Simulation summary

compound  system  functional  remark  result
a free-standing (010) film of 6 cation layers cut from monoclinic (P21/c) HfO2  with 1 × (O added as a peroxide) on each face per 26 Å² cell  r²SCAN+rVV10  not checked against measurements  interlayer relaxation between cation layers 1 and 2 relative to the bulk (numbered from the surface, averaged over both faces) -8.8 %; interlayer relaxation between cation layers 2 and 3 relative to the bulk (numbered from the surface, averaged over both faces) 1.8 %; interlayer relaxation between cation layers 3 and 4 relative to the bulk (numbered from the surface, averaged over both faces) -0.8 %
polar dissociation of an isolated AsOI molecule to AsI⁺ and O⁻ by electron impact  -  B2GP-PLYP-D3(BJ)//ωB97X-D3(BJ)  not checked against measurements  thermochemical reaction threshold ΔE(0 K) 11.99 eV
single Mo atom adsorbed on a pseudomorphic Co bilayer on Cu(100)  -  DFT-PBEsol  functionals disagree on its spin; the added element's arrangement is assumed  minimum adatom–Co distance at the TS of the lowest-barrier hop 2.09 angstrom; hTS of the easiest hop (zero at the clean surface's outermost atom) 1.40 angstrom; Bader charge at the transition state for the most favourable hop 0.41 e; magnitude of the adatom's Hirshfeld spin moment at the transition state of the lowest-barrier hop 0.99 μ_B
process HF + Si(OH)3(OSi(OH)3) → SiF(OH)3 + Si(OH)4 in the aqueous phase  1 mol dm⁻³ in pure water, undissociated forms, no explicit solvent  ωB97M-V/SMD//B3LYP-D4  checked against only a few measurements; the continuum hydrates HF too weakly  free-energy change ΔG from reactants to products at 25 °C -34.1 kJ mol⁻¹; reaction electronic energy -21.6 kJ mol⁻¹
wurtzite GaN with Lu on 33.3% of the cation sites  (0001) film at +3% biaxial strain, one quasi-random Ga32Lu16N48 cell  DFT (LDA)  not checked against measurements  static dielectric constant perpendicular to c at fixed strain 11.58; c-axis static dielectric constant, strain-clamped 15.80
Si-O hydrolysis aided by F⁻ (aqueous, SiO2 modeled as the cluster Si(OSiH3)2(OH)-OSiH3)  3 extra explicit H2O, [etchant] = 1 M, associative pathway  ωB97M-V/SMD//B3LYP-D4  this method missed its lab check  ΔG_TS4 relative to the sum of the isolated reactants (Si-O scission, T = 25 °C) 65.4 kJ mol⁻¹; Gibbs free energy of the product complex relative to the separated reactants at 25 °C 20.9 kJ mol⁻¹
a-Ga-Zn-O (cation ratio Ga:Zn = 1:2)  metal with a share of the trapped electrons at interstitial H (charge -1; with two electrons trapped on metals)  DFT-r2SCAN  such values missed their lab check; a learned potential made the glass; some sites may ionize in a larger cell; some sites include a lasting rearrangement of the glass; most sites are probably less stable than at charge +1  largest absolute ⁷¹Ga NQCC (C_Q) across 5 sites where that atom is Ga 25.2 MHz; 1σ variability of the ⁷¹Ga QCC magnitude (C_Q) among 5 Ga sites 3.4 MHz
amorphous In-Zn oxide (In:Zn = 1:1)  O atom (neighbours Zn at 2.10 Å (which has 4 O), In at 2.11 Å (5 O), In at 2.16 Å (6 O), In at 2.25 Å (5 O); 2.43 Å from the defect) at interstitial H (charge 0; as H on metal; nearest metals Zn at 1.8 Å, Zn at 1.8 Å, In at 2.9 Å, In at 3.0 Å and Zn at 3.2 Å)  LAK on r²SCAN geometries  a learned potential made the glass; the structure isn't a minimum in HSE06; this form is never the stable one in HSE06  atomic s spin population ρs in the PAW sphere 0.003 electrons; α minus β p-electron population in the atom's PAW sphere 0.077 electrons